HfTiC2 [P-6m2] / GGA-PBEsol / heat of formation: -0.81 eV atom⁻¹
hexagonal AlBP₂ [P6̄m2, hexagonal] / PBE+D3 / heat of formation: 0.45 eV atom⁻¹
InBSb2 [R3m] / PET-OMat-S (machine-learned potential) / heat of formation: 0.42 eV atom⁻¹
hexagonal NbW₂C₃ [P6₃/mmc, hexagonal] / GGA-PBEsol / heat of formation: -0.07 eV atom⁻¹
rhombohedral CuAlC₂O₆ [R3̄, rhombohedral] / DFT-LDA / heat of formation: -1.89 eV atom⁻¹
rhombohedral BiSb₃Se₂Te₄ [R3m, rhombohedral] / PBE+D3(BJ) / heat of formation: -0.22 eV atom⁻¹
tetragonal SiSn [I4̄m2, tetragonal] / PET-OMat-S (machine-learned potential) / heat of formation: 0.39 eV atom⁻¹
monoclinic Ag₃Cu₂NiSn₂ [Pm, monoclinic] / GGA-PBEsol / heat of formation: 0.02 eV atom⁻¹
hexagonal Zr₃Ag₄Ge₂ [P6̄2m, hexagonal] / rVV10 (remark: doubtful: it includes the strain energy of another functional's geometry) / heat of formation: -0.27 eV atom⁻¹
orthorhombic PbSn₃O₈ [Cmmm, orthorhombic] / LAK (remark: doubtful: it includes the strain energy of another functional's geometry) / heat of formation: -1.74 eV atom⁻¹
rhombohedral TaMoC₂ [R3̄m, rhombohedral] / DFT-LDA / heat of formation: -0.31 eV atom⁻¹
hexagonal V₄ZnC₃ [P6₃/mmc, hexagonal] / MACE-MPA-0 (machine-learned potential) / heat of formation: -0.47 eV atom⁻¹
hexagonal Rb₃MgNi₂F₉ [P6₃/mmc, hexagonal] / PBE+U / heat of formation: -2.94 eV atom⁻¹
trigonal Co₂Ni₂Nb₂O₉ [P3̄c1, trigonal] / PBE+U / heat of formation: -2.10 eV atom⁻¹
orthorhombic Na₂TeO₃ [Pma2, orthorhombic] / rVV10 / heat of formation: -1.55 eV atom⁻¹ [experiment: Na2TeO3 (P21/c): formation enthalpy = -1003 kJ/mol]
YLuTa2O8 [P2] / GGA-PBEsol (remark: doubtful: it includes the strain energy of another functional's geometry) / heat of formation: -3.37 eV atom⁻¹
tetragonal La₂ScAlO₆ [P4/mmm, tetragonal] / RPBE (remark: doubtful: it includes the strain energy of another functional's geometry) / heat of formation: -3.06 eV atom⁻¹
TaNbC2 [C2/m] / GGA-PBE / heat of formation: -0.64 eV atom⁻¹
IrPt3Al6 [P3m1] / GGA-PBE (remark: doubtful: it includes the strain energy of another functional's geometry) / heat of formation: -0.92 eV atom⁻¹
In4N2PSb [Cm] / DFT-LDA / heat of formation: 0.04 eV atom⁻¹
tetragonal Sr₃HfMn₂O₉ [P4/mmm, tetragonal] / LAK (remark: not the ground state; doubtful: it includes the strain energy of another functional's geometry) / heat of formation: -2.95 eV atom⁻¹
orthorhombic SnSi₂O₆ [C222, orthorhombic] / GGA-PBE / heat of formation: -2.29 eV atom⁻¹
monoclinic SnGe [P2, monoclinic] / GGA-PBE (remark: doubtful: it includes the strain energy of another functional's geometry) / heat of formation: 0.17 eV atom⁻¹
D022 NbAl₃ [I4/mmm, tetragonal] / GGA-PBE / heat of formation: -0.43 eV atom⁻¹
trigonal Pb₂MgS₂Se [P3̄m1, trigonal] / PET-OMat-S (machine-learned potential) / heat of formation: -0.78 eV atom⁻¹
hexagonal CrP [P6₃/mmc, hexagonal] / r2SCAN meta-GGA (remark: doubtful: a missing or small moment may come from starting with too little spin, or none) / heat of formation: -0.39 eV atom⁻¹ [experiment: CrP (Pnma): formation enthalpy = -106.7 kJ/mol (298 K, relative to red phosphorus)]
tetragonal HfZr₃Se₈ [P4̄2m, tetragonal] / SevenNet-0+D3(BJ) (machine-learned potential) / heat of formation: -1.22 eV atom⁻¹
In2Al2PAs3 [R3m] / GGA-PBEsol / heat of formation: -0.31 eV atom⁻¹
Ni4Cu3Sn7 [P3m1] / DFT-LDA (remark: doubtful: it includes the strain energy of another functional's geometry) / heat of formation: 0.29 eV atom⁻¹
tetragonal LuNbO₄ [P4̄m2, tetragonal] / r2SCAN meta-GGA / heat of formation: -3.22 eV atom⁻¹
monoclinic SiGe₅P₈ [Pm, monoclinic] / GGA-PBEsol / heat of formation: 0.23 eV atom⁻¹
rhombohedral MgRuPBi [R3m, rhombohedral] / r2SCAN meta-GGA (remark: doubtful: it includes the strain energy of another functional's geometry) / heat of formation: -0.04 eV atom⁻¹